r²SCAN+rVV10 with HSE06 band edges gives the TbTe(100) (Fm3̄m)/MnO(100) (Fm3̄m) interface (remark: this method failed a lab check: a barrier's change between two metals on one substrate; 4f levels left out) a Schottky barrier Φ_n of 0.118 eV and a Schottky barrier Φ_p of 2.89 eV.